We ran LDA on the (10-11) surface of Li2ZrF6 (P-31m) (12.6 Å film) (remark: doubtful: it includes the strain energy of another functional's geometry) and found that its surface energy is 0.6 J m-2.

We ran r2SCAN on the (110) face of Mg5Zn (P4/mmm, tetragonal) (thickness t = 8.9 Å) and found that its surface energy is 0.8 J m-2.

We ran PBEsol on the (101) surface of CuAl5 (P4/mmm) (13.6 Å film) and found that its surface energy is 1.2 J m-2.

We ran SG4 on the (11-20) face of ZnMoN2 (P63/mmc, hexagonal) (thickness t = 7.2 Å) (remark: doubtful: it includes the strain energy of another functional's geometry) and found that its surface energy is 2.8 J m-2.

When the (100) face of La6AgGa (I4/mmm, tetragonal) (thickness t = 5.3 Å) is calculated with PET-OMat-S (machine-learned potential), the surface energy is 0.6 J m-2.

When the (010) surface of LaO2 (Amm2) (7.4 Å film) is calculated with TM (remark: doubtful: it includes the strain energy of another functional's geometry), the surface energy is 1.3 J m-2.

When the (001) face of BaAuGa2 (Cmcm, orthorhombic) (thickness t = 10.8 Å) is calculated with WC (remark: doubtful: it includes the strain energy of another functional's geometry), the surface energy is 0.9 J m-2.

We ran PBEsol on the (100) face of LaRuNiGa2 (P4/nmm, tetragonal) (thickness t = 4.3 Å) and found that its surface energy is 1.2 J m-2.

We ran r2SCAN+SOC on the (001) face of filled β-Mn-type Mo3Pd2N (thickness t = 8.5 Å) (remark: doubtful: it includes the strain energy of another functional's geometry) and found that its surface energy is 2.7 J m-2.

When the (010) face of La4N2O3 (C2/m, monoclinic) (thickness t = 5.5 Å) is calculated with SevenNet-0+D3(BJ) (machine-learned potential), the surface energy is 1.3 J m-2.

When the (100) face of CaCu2GeSe4 (I-42m, tetragonal) (thickness t = 15.2 Å) is calculated with HSE06, the surface energy is 0.6 J m-2.

When the (100) surface of V2Al3 (P4/m) (9.0 Å film) is calculated with HISS (remark: doubtful: it includes the strain energy of another functional's geometry), the surface energy is 2.3 J m-2.

When the (100) surface of Zn2VO4 (C2/m) (10.2 Å film) is calculated with PBEsol, the surface energy is 0.5 J m-2.

When the (100) face of HfTa2N (P4/nmm, tetragonal) (thickness t = 9.8 Å) is calculated with PET-OMAD-S (machine-learned potential), the surface energy is 2.6 J m-2.

When the (10-10) face of V3Mo3Sb2 (R32, rhombohedral) (thickness t = 10.1 Å) is calculated with r2SCAN+SOC (remark: doubtful: it includes the strain energy of another functional's geometry), the surface energy is 2.1 J m-2.

When the (100) face of Ag2Zn3Ga2 (C2/m, monoclinic) (thickness t = 13.0 Å) is calculated with PBEsol, the surface energy is 1.0 J m-2.

We ran MS-PBEl on the (110) face of RbBaHgBi (F-43m, cubic) (thickness t = 11.9 Å) (remark: doubtful: it includes the strain energy of another functional's geometry) and found that its surface energy is 0.2 J m-2.

We ran r2SCAN on the (10-10) surface of HfN (P63/mmc) (13.5 Å film) and found that its surface energy is 2.2 J m-2.

When the (110) face of Mg4Au3Ga (P4/mmm, tetragonal) (thickness t = 9.3 Å) is calculated with r2SCAN, the surface energy is 0.8 J m-2.

When the (100) face of BaEr2NiO5 (Immm, orthorhombic) (thickness t = 3.7 Å) is calculated with PBEsol, the surface energy is 1.0 J m-2.

We ran AM05 on the (101) face of W4Rh5Zn (P4/mmm, tetragonal) (thickness t = 10.9 Å) (remark: doubtful: it includes the strain energy of another functional's geometry) and found that its surface energy is 3.3 J m-2.

We ran PBEsol on the (110) face of distrontium stannate (Sr2SnO4) (Cmce, orthorhombic) (thickness t = 5.2 Å) and found that its surface energy is 1.1 J m-2.

When the (001) face of CaIrGa4 (Pmma, orthorhombic) (thickness t = 20.7 Å) is calculated with optB88-vdW (remark: doubtful: it includes the strain energy of another functional's geometry), the surface energy is 1.0 J m-2.

We ran r2SCAN+rVV10 on the (11-20) face of Ti3NiS6 (R-3, rhombohedral) (thickness t = 5.8 Å) (remark: doubtful: it includes the strain energy of another functional's geometry) and found that its surface energy is 0.8 J m-2.

When the (010) face of CoPt2Ni3 (Cm, monoclinic) (thickness t = 3.9 Å) is calculated with r2SCAN, the surface energy is 2.2 J m-2.

When the (11-20) face of YCuSi (P63/mmc, hexagonal) (thickness t = 8.2 Å) is calculated with LDA (remark: doubtful: it includes the strain energy of another functional's geometry), the surface energy is 1.8 J m-2.

We ran HSE06 on the (10-10) face of Cs3ClBr2 (P-3m1, trigonal) (thickness t = 4.3 Å) and found that its surface energy is 0.2 J m-2.

We ran PBEsol on the (110) face of Ti4Ru5Sn (P4/mmm, tetragonal) (thickness t = 8.7 Å) and found that its surface energy is 2.4 J m-2.

When the (11-20) face of CsMnInCl6 (P312, trigonal) (thickness t = 6.5 Å) is calculated with PBEsol, the surface energy is 0.1 J m-2.

We ran r2SCAN+rVV10 on the (100) face of Mo3CoNi2Si3 (Imm2, orthorhombic) (thickness t = 7.4 Å) and found that its surface energy is 2.2 J m-2.

When the (11-20) face of CsPtF6 (R-3m, rhombohedral) (thickness t = 12.0 Å) is calculated with HSE06 (remark: doubtful: it includes the strain energy of another functional's geometry), the surface energy is 0.0 J m-2.

When the (110) face of L21 CrCo2Ge (thickness t = 6.0 Å) is calculated with HSE06 (remark: doubtful: it includes the strain energy of another functional's geometry), the surface energy is 2.0 J m-2.